First-principles data

According to rigid-ion Morse (force field), orthorhombic O₄SiTi (Cmmm) (biaxial ε_∥ = -0.8%, (010) plane) has a wavenumber of the lowest-lying optical phonon at the Brillouin zone centre (negative if imaginary) of 92.46 cm^-1.